## tetragonal P42/nmc Hf0.5Zr0.5O2 with Ca substituting 9.38% of the cation sites and charge-compensating vacancies on 4.69% of the O sites, stress-free, one quasi-random Zr15Hf14Ca3O61 cell
HSE06 results
remark: not checked against measurements; the tetragonal cell is distorted, and is tetragonal only on average; nearer to cubic than to tetragonal
average high-frequency dielectric constant ε∞: 4.40

## P42/nmc-phase ZrO2 with 12.5% Mo cation substitution compensated by vacancies on 6.25% of the cation sites, stress-free, one quasi-random Zr26Mo4O64 cell
LDA results
remark: not checked against measurements; the tetragonal cell is distorted, and is tetragonal only on average
average high-frequency dielectric constant ε∞: 5.75